Calculated properties

DFT (PBEsol) run on C15 HfZn2 [Fd-3m, cubic], zirconium-on-hafnium substitution, 1/8 substitution finished: energy of substitution = -0.2 eV
DFT (PBEsol) run on α-GeTe [R3m], (11-20) surface, 10.6 Å film finished: electron affinity = 4.3 eV; vs lab value: GeTe (R3m): electron affinity 4.2 eV (2e+20 carriers per cm³, from Al-Al2O3-GeTe junction, tunnelling)